Calculated properties

We ran DFT (PBEsol) on rhombohedral CNNb₂ (No. 166) (+0.8% [0001] uniaxial strain) and found that its calculated Eg is 0.00 eV.